At the rev-vdW-DF2 on r2SCAN+rVV10 geometries level, one H2 molecule on free-standing monolayer h-BN with a single B vacancy (physically adsorbed) (remark: the molecule can also react with the sheet) shows a total spin magnetic moment of 1 Bohr magnetons, a size of the largest atomic moment that opposes the main one (in its PAW sphere) of 0.38 μB and a size of the largest atomic moment (in its PAW sphere) of 0.52 μB. At the HSE06 hybrid DFT level, C on Si's site near the interface of nitrided SiO2 on the polar faces of 4H-SiC (5.8 Å into the 4H-SiC from interface 1, the Si face, (0001), of 4H-SiC against nitrided SiO2, at a site bonded to 4 C) (remark: one site in one model) shows a net spin magnetic moment in charge state 0 of 0.00 Bohr magnetons, a minimum bond length at the C atom (C–C bond), charge state 0 of 1.633 Å and an IAO partial charge on C (charge state 0) of 0.09 e. According to HSE06 hybrid DFT, an O vacancy with 2 N in place of 2 O beside it near the interface of amorphous Al2O3 on amorphous In3GaZn2O8 (0.4 Å into the amorphous In3GaZn2O8 from interface 1) (remark: one site in one model) has a net spin magnetic moment in charge state +4 of 2 Bohr magnetons and a largest local magnetic moment by Hirshfeld analysis, on N, charge state +4 of 1.14 Bohr magnetons. According to HSE06 hybrid DFT, an O vacancy with added N near the interface of amorphous HfO2 on amorphous In2O3 (2.4 Å into the amorphous In2O3 from interface 1) (remark: one site in one model) has a net spin magnetic moment in charge state -1 of 0.00 Bohr magnetons, a minimum bond length at the N atom (N–In bond), charge state -1 of 2.084 Å and an IAO partial charge on N (charge state -1) of -0.96 e. At the HSE06 hybrid DFT level, defect complex of an oxygen vacancy and an added fluorine atom near the a-Al2O3/a-InGaZn4O7 heterointerface (0.2 angstroms inside the InGaZn4O7 (amorphous) from interface 2) (remark: one site in one model) shows a net spin magnetic moment in charge state +1 of 0.00 Bohr magnetons, a minimum bond length at the F atom (F–In bond), charge state +1 of 2.102 Å and an IAO partial charge on F (charge state +1) of -0.54 e. According to HSE06 hybrid DFT, interstitial O near the interface of amorphous Al2O3 on amorphous InGaZnO4 (2.3 Å into the amorphous InGaZnO4 from interface 1, bonded to 2 O at charge +2, bonded to 2 Ga + 1 Zn at charge -2) (remark: one site in one model) has a net spin magnetic moment in charge state +1 of 1 Bohr magnetons, a minimum bond length at the O atom (O–O bond), charge state +1 of 1.298 Å, an IAO partial charge on O (charge state +1) of -0.22 e and a largest local magnetic moment by Hirshfeld analysis, on O, charge state +1 of 0.49 Bohr magnetons. At the HSE06 hybrid DFT level, an O vacancy with 2 N replacing 2 neighboring O near the a-SiO2/a-InGaZnO4 interface (model 2) (1.3 angstroms inside the InGaZnO4 (amorphous) from interface 2) (remark: one site in one model) shows a net spin magnetic moment in charge state 0 of 0.00 Bohr magnetons. According to HSE06 hybrid DFT, Cl_Se point defect in suspended monolayer 1T-HfSe2 (remark: such sites, shapes and spins missed their lab check) has a spin magnetic moment per supercell, charge state +1 of 0.0 Bohr magnetons, a Cl–Hf bond length to the nearest neighbor (q = +1) of 2.73 Å and a Bader partial charge on the Cl atom, cell charge +1 of -0.75 e. According to HSE06 hybrid DFT, defect complex of an oxygen vacancy and an added nitrogen atom near the a-HfO2/a-InGaZn4O7 heterointerface (2.7 angstroms inside the InGaZn4O7 (amorphous) from interface 1) (remark: one site in one model) has a net spin magnetic moment in charge state 0 of 1 Bohr magnetons, a minimum bond length at the N atom (N–Ga bond), charge state 0 of 1.914 Å, an IAO partial charge on N (charge state 0) of -1.11 e and a largest local magnetic moment by Hirshfeld analysis, on N, charge state 0 of 0.72 Bohr magnetons. According to HSE06 hybrid DFT, Ti_Ga-H complex near the a-Al2O3/a-InGa3Zn2O8 interface (2.2 angstroms inside the InGa3Zn2O8 (amorphous) from interface 1) (remark: one site in one model) has a net spin magnetic moment in charge state +1 of 1 Bohr magnetons and a largest local magnetic moment by Hirshfeld analysis, on Ti, charge state +1 of 0.83 Bohr magnetons. At the HSE06 hybrid DFT level, a vacancy–adatom pair (V_W with an adjacent H adatom) in isolated single-layer 2H-WSe2 (remark: the spin is unsure; may be a broken-symmetry spin state; such sites, shapes and spins missed their lab check) shows a spin magnetic moment per supercell, charge state -1 of 0.0 Bohr magnetons. According to HSE06 hybrid DFT, an O vacancy near the monoclinic-HfO2(001)/amorphous-SiO2 interface (5.9 Å from interface 2 on the m-HfO2 side, 3-fold Hf-coordinated site) (remark: one site in one model) has a net spin magnetic moment in charge state -1 of 1 Bohr magnetons, a smallest Hf-Hf interatomic distance across the vacant site (charge state -1) of 3.14 Å and a largest local magnetic moment by Hirshfeld analysis, on Hf, charge state -1 of 0.33 Bohr magnetons. At the HSE06 hybrid DFT level, a Si dangling bond (backed by three Si, a centre of the Pb family) with added S near the interface of Si4O5N2 on (001) silicon (in the silicon, 0.9 Å away from interface 1) (remark: one site in one model) shows a net spin magnetic moment in charge state -1 of 0.00 Bohr magnetons, a minimum bond length at the S atom (S–Si bond), charge state -1 of 2.143 Å and an IAO partial charge on S (charge state -1) of -0.53 e. According to HSE06 hybrid DFT, a Si dangling bond (backed by two Si and one O) near the interface of HfO2 on Si(001) (0.5 Å into the Si from interface 1, the upper (001) face of Si against HfO2) (remark: one site in one model) has a net spin magnetic moment in charge state 0 of 1 Bohr magnetons, a minimum bond length at the Si atom (Si–O bond), charge state 0 of 1.667 Å, an IAO partial charge on Si (charge state 0) of 0.51 e and a largest local magnetic moment by Hirshfeld analysis, on Si, charge state 0 of 0.56 Bohr magnetons. According to HSE06 hybrid DFT, V_Si near the interface of a pseudomorphic Si0.5Ge0.5 epilayer on Si(001) (4.9 angstroms inside the Si0.5Ge0.5 from interface 1, at a site with 2 Ge and 2 Si bonds) (remark: one site in one model) has a net spin magnetic moment in charge state 0 of 0.00 Bohr magnetons and a smallest Si-Si interatomic distance across the vacant site (charge state 0) of 2.81 Å. According to HSE06 hybrid DFT, Al on In's site with added H near the interface of amorphous HfO2 on amorphous In3GaZn2O8 (1.5 Å into the amorphous In3GaZn2O8 from interface 1) (remark: one site in one model) has a net spin magnetic moment in charge state -1 of 0.00 Bohr magnetons. According to HSE06 hybrid DFT, an O vacancy near the interface of Si2N2O on Si(001) (2.3 Å into the amorphous Si2N2O from interface 2, at a site bonded to 2 Si) (remark: one site in one model) has a net spin magnetic moment in charge state 0 of 0.00 Bohr magnetons and a smallest Si-Si interatomic distance across the vacant site (charge state 0) of 2.38 Å. According to HSE06 hybrid DFT, a Si dangling bond (backed by three Si, a model of the Pb1 centre) near the interface of SiO2 on (001) silicon (in the silicon, 0.7 Å away from interface 2) (remark: one site in one model) has a net spin magnetic moment in charge state 0 of 1 Bohr magnetons, a minimum bond length at the Si atom (Si–Si bond), charge state 0 of 2.331 Å, an IAO partial charge on Si (charge state 0) of -0.12 e and a largest local magnetic moment by Hirshfeld analysis, on Si, charge state 0 of 0.60 Bohr magnetons. According to HSE06 hybrid DFT, a Ga vacancy near the interface of Al2O3 on GaN(0001) (0.8 Å into GaN from interface 1, Ga-face GaN (0001) / Al2O3, mixed 3 N, 1 O coordination) (remark: one site in one model; the defect moves or rebonds away from this site) has a net spin magnetic moment in charge state +2 of 1 Bohr magnetons, a smallest N-N interatomic distance across the vacant site (charge state +2) of 1.19 Å and a largest local magnetic moment by Hirshfeld analysis, on N, charge state +2 of 0.60 Bohr magnetons. At the HSE06 hybrid DFT level, C adatom on freestanding monolayer 1T-SnS2 (remark: the same atoms are lower as another defect; such sites, shapes and spins missed their lab check) shows a spin magnetic moment per supercell, charge state +2 of 0.0 Bohr magnetons, a C–S bond length to the nearest neighbor (q = +2) of 1.71 Å, a height of the C atom above the outermost atomic plane (q = +2) of 0.55 Å, a Bader partial charge on the C atom, cell charge +2 of -0.55 e, a spin magnetic moment per supercell, charge state +1 of 1 Bohr magnetons and a C–S bond length to the nearest neighbor (q = +1) of 1.55 Å. According to HSE06 hybrid DFT, interstitial cobalt within the layer of free-standing single-layer 2H-MoTe2 (remark: the spin is unsure; such sites, shapes and spins missed their lab check) has a spin magnetic moment per supercell, charge state -1 of 4 Bohr magnetons and a spin magnetic moment per supercell, charge state -2 of 3 Bohr magnetons. According to HSE06 hybrid DFT, the Hf_Mo-V_S defect pair in a free-standing 2H-MoS2 monolayer (remark: the spin is unsure; may be a broken-symmetry spin state; such sites, shapes and spins missed their lab check) has a spin magnetic moment per supercell, charge state +1 of 1 Bohr magnetons. According to HSE06 hybrid DFT, Rh_W point defect in suspended monolayer 2H-WS2 (remark: such sites, shapes and spins missed their lab check) has a spin magnetic moment per supercell, charge state 0 of 1 Bohr magnetons, a Rh–S bond length to the nearest neighbor (q = 0) of 2.27 Å, a Bader partial charge on the Rh atom, cell charge 0 of 0.31 e, a spin magnetic moment per supercell, charge state -1 of 0.0 Bohr magnetons, a Rh–S bond length to the nearest neighbor (q = -1) of 2.28 Å and a Bader partial charge on the Rh atom, cell charge -1 of 0.31 e. At the HSE06 hybrid DFT level, interstitial H near the interface of Al2O3 on 4H-SiC(0001) (2.5 Å into the 4H-SiC from interface 1, the Si face, (0001), of 4H-SiC against Al2O3, bonded to 1 C + 1 Si at charge +1, bonded to 3 Si at charge -1) (remark: one site in one model) shows a net spin magnetic moment in charge state 0 of 1 Bohr magnetons, an IAO partial charge on H (charge state 0) of 0.01 e and a largest local magnetic moment by Hirshfeld analysis, on H, charge state 0 of 0.27 Bohr magnetons. At the HSE06 hybrid DFT level, an O vacancy with 2 N in place of 2 O beside it near the interface of amorphous Al2O3 on bixbyite In2O3(001) (0.0 Å away from interface 1, within the bixbyite In2O3) (remark: one site in one model) shows a net spin magnetic moment in charge state +3 of 1 Bohr magnetons and a largest local magnetic moment by Hirshfeld analysis, on N, charge state +3 of 0.41 Bohr magnetons. According to HSE06 hybrid DFT, an N vacancy near the interface of SiO2 on Si3N4 (5.8 Å into the amorphous Si3N4 from interface 1, at a site bonded to 3 Si) (remark: one site in one model) has a net spin magnetic moment in charge state -2 of 1 Bohr magnetons, a smallest Si-Si interatomic distance across the vacant site (charge state -2) of 2.38 Å and a largest local magnetic moment by Hirshfeld analysis, on Si, charge state -2 of 0.59 Bohr magnetons. At the HSE06+D3(BJ) level, an O dangling bond (backed by one Hf) with Cl in place of the O near the interface of amorphous HfO2 on monolayer WSe2 (1.3 angstroms inside the HfO2 (amorphous) from interface 1) (remark: one site in one model) shows a net spin magnetic moment in charge state 0 of 0.00 Bohr magnetons, a minimum bond length at the Cl atom (Cl–Hf bond), charge state 0 of 2.38 Å and an IAO partial charge on Cl (charge state 0) of -0.38 e. At the HSE06 hybrid DFT level, an ordinary Si-Si bond close to the interface of SiO2 with Si0.75Ge0.25(001) coherently strained to Si (1.6 angstroms inside the Si0.75Ge0.25 from interface 1, at a site with 1 O and 3 Si bonds) (remark: one site in one model) shows a net spin magnetic moment in charge state +1 of 1 Bohr magnetons, a smallest Si-Si interatomic distance across the vacant site (charge state +1) of 2.71 Å and a largest local magnetic moment by Hirshfeld analysis, on Si, charge state +1 of 0.40 Bohr magnetons. According to HSE06 hybrid DFT, a missing As atom near the interface of Al2O3 on In0.5Ga0.5As(001) terminated by cations (in In0.5Ga0.5As, 4.8 Å from Al2O3/In0.5Ga0.5As interface 2, lower cation-terminated In0.5Ga0.5As(001) face, site coordinated by 2 Ga and 2 In) (remark: one site in one model) has a net spin magnetic moment in charge state -1 of 0.00 Bohr magnetons and a shortest distance between neighbouring atoms across the vacancy, Ga-In, charge state -1 of 2.89 Å. According to HSE06 hybrid DFT, an O vacancy near the amorphous Al2O3/β-Ga2O3(-201) interface (3.1 Å into the β-Ga2O3 from interface 2, at a site bonded to 3 Ga) (remark: one site in one model) has a net spin magnetic moment in charge state +2 of 0.00 Bohr magnetons and a smallest Ga-Ga interatomic distance across the vacant site (charge state +2) of 3.38 Å. According to HSE06 hybrid DFT, an O vacancy near the interface of Al2O3 on Si(001) (2.8 Å into the amorphous Al2O3 from interface 1, the upper (001) face of Si against Al2O3, at a site bonded to 3 Al) (remark: one site in one model) has a net spin magnetic moment in charge state +2 of 0.00 Bohr magnetons and a smallest Al-Al interatomic distance across the vacant site (charge state +2) of 3.25 Å.